PBEsol gives Nb4Rh4Ga2BiSb [I-4] an enthalpy of formation of -0.42 eV per atom.
LDA gives MgZn3Ge2O8 [Cm] a conduction-band effective mass of 0.24 m_0.
PET-MAD-S 1.6 (machine-learned potential) gives Y3Sc3PtSi2 [P-62m] (remark: without LO-TO splitting) an ω_max(Γ) of 264 cm⁻¹.
PBEsol predicts that Ga3Al3P5As [P3m1] has a bulk modulus of 83 GPa.
SevenNet-l3i5 (machine-learned potential) predicts that CaNi4O8 [R-3m] (+0.5% biaxial strain in the (0001) plane) has a softest optical mode frequency at q = 0 (negative if unstable) of 118.0 cm⁻¹.
CAM-B3LYP predicts that In3PSb2 [Pmm2] (remark: doubtful) has a calculated smallest valence-to-conduction band gap at the same k-point of 2.245 eV.
PET-OMat-S (machine-learned potential) predicts that Ga3BP4 [Amm2] has an enthalpy of formation of -0.25 eV per atom.
LDA predicts that CoMn3Ni4 [P4/mmm] (+1.6% uniaxial strain along [110]) (remark: not the ground state) has a net magnetization of 0.87 μB/atom.
r2SCAN+D3(BJ)-ATM gives Ca3Zn2P4 [C2/m] an enthalpy of formation of -1.04 eV per atom.
r2SCAN+D3(BJ)-ATM predicts that MgHg2Zn3S6 [P3m1] has a conduction-band effective mass of 0.16 m_0.
PBEsol predicts that Y5Si2O12 [C2/m] has an enthalpy of formation of -3.31 eV per atom.
CHGNet 0.3.0 (machine-learned potential) gives Al4AsS3 [I4/mmm] (remark: without LO-TO splitting) an ω_max(Γ) of 275 cm⁻¹.
PBEsol gives HfSeH2 [R3m] a conduction-band effective mass of 0.29 m_0.
PBEsol gives MgZn4Se4Te [Cm] a harmonic average of the effective mass of holes over crystal directions of 0.269 m_0, a VRH shear modulus G of 23.95 GPa, an E_VRH of 63.08 GPa, a polycrystalline Poisson's ratio ν (Hill average) of 0.317 and a longitudinal acoustic velocity (polycrystalline average) of 4.224 km/s.
r2SCAN predicts that Ag2TlBiCl6 [R3] (+3% biaxial strain in the (0001) plane, other dimensions held) (remark: without LO-TO splitting) has an ω_max(Γ) of 248 cm⁻¹.
PBEsol predicts that SrCu4Sb2 [R-3m] has a V/N of 18.8 Å3/atom.
MS-B86bl predicts that SrPt2In2 [I4/mmm] has an enthalpy of formation of -0.68 eV per atom.
PBEsol predicts that In5As2Sb3 [R3m] has a C44 of 19.46 GPa, a polycrystalline Poisson's ratio ν (Hill average) of 0.302, an empirically estimated Vickers hardness of 3.204 GPa, a longitudinal acoustic velocity (polycrystalline average) of 3.642 km/s, an aggregate shear-wave velocity VS of 1.938 km/s and an elastic-constant Debye temperature TD of 203.0 K.
PBEsol gives Au2CuSn [R3m] a C13 of 90.50 GPa, a C33 of 134.0 GPa, a C44 of 10.93 GPa, a direction-averaged Drude plasma frequency of 7.275 eV, an ωp (basal plane) of 7.388 eV and a c-axis Drude plasma frequency of 7.044 eV.
HSE06 gives ZrNbAlGa3 [R3m] a V/N of 16.2 Å3/atom.
PBEsol predicts that ScAgCuAl [F-43m] has a C44 of 58.29 GPa, a direction-averaged Drude plasma frequency of 4.979 eV, a direction-averaged ρλ of 12.79 10⁻¹⁶ Ω m², a polycrystalline Poisson's ratio ν (Hill average) of 0.349, a longitudinal acoustic velocity (polycrystalline average) of 5.064 km/s and an aggregate shear-wave velocity VS of 2.440 km/s.
PBEsol predicts that Sc2InYN4 [P2/m] has a harmonic average of the effective mass of holes over crystal directions of 0.399 m_0, a VRH shear modulus G of 125.3 GPa, an E_VRH of 308.3 GPa, a polycrystalline Poisson's ratio ν (Hill average) of 0.230 and a longitudinal acoustic velocity (polycrystalline average) of 7.780 km/s.
As measured, Si (Fd-3m) has a band gap of 1.11 eV (300 K). mBJ predicts that Si [C2/m] has a calculated bandgap of 0.85 eV.
PBEsol predicts that Sc4NbV3Si4 [I-42m] has an enthalpy of formation of -0.67 eV per atom.
PET-OMat-S+D3(BJ) (machine-learned potential) gives TiSn3SSe7 [P3m1] a C44 of 9.18 GPa and a polycrystalline Poisson's ratio ν (Hill average) of 0.269.
HSE06 predicts that MnGaO3 [P63/mmc] has a net magnetization of 0.80 μB/atom.
SevenNet-l3i5 (machine-learned potential) predicts that Ni6GeSi2 [P-6] (remark: doubtful: it relaxed to a cell whose proportions differ from the given one's by over 8%; without LO-TO splitting) has an ω_max(Γ) of 399 cm⁻¹.
HSEsol gives Cd2ZnSe2Te [I-4m2] a calculated bandgap of 1.29 eV.
EAM (force field) gives MoNi6Al [P4/mmm] a bulk modulus of 130 GPa.
HSE06+D3 gives Y2O2BrI [P4mm] (+2.25% shear strain between [110] and [001]) a calculated smallest valence-to-conduction band gap at the same k-point of 4.835 eV, a strain energy Es of 0.282 meV atom⁻¹ and a shear stress component of 0.175 GPa.
PET-MAD-S 1.6+D3(BJ) (machine-learned potential) predicts that HfTiSi2O8 [C222] (-2.25% uniaxial strain along [010]) has a strain energy Es of 3.526 meV atom⁻¹ and a σ (uniaxial, tension positive) of -4.657 GPa.
PBE0 predicts that GaBiS3 [P21/m] has a bulk modulus of 35 GPa.